Calculated properties

At the optB88-vdW//rev-vdW-DF2 level, the reaction Ru(tmm)(CO)3* + O* → Ru(CO)3* + CH2C(CH2)CH2O* on Ru(0001) (tmm: trimethylenemethane) (remark: the same calculation in rev-vdW-DF2 missed its lab check; DFT didn't follow the whole path) shows an activation barrier with respect to the separately adsorbed reactants of 1.85 eV.

According to RPBE//rev-vdW-DF2, the reaction Ir(EtCp)(cod)* + H* → Ir(cod)* + EtCpH* on Ir(111) (EtCpH: 1-ethylcyclopentadiene, cod: 1,5-cyclooctadiene) (remark: the path may rise further; only an estimate, as no saddle converged) has an activation barrier with respect to the separately adsorbed reactants of 1.61 eV.

At the r2SCAN+rVV10//rev-vdW-DF2 level, the reaction CH2C(O)CHC(C)O* + O* → CHC(O)CHC(C)O* + OH* on Mo(111) (remark: the same calculation in rev-vdW-DF2 missed its lab check) shows an activation barrier with respect to the separately adsorbed reactants of 1.45 eV.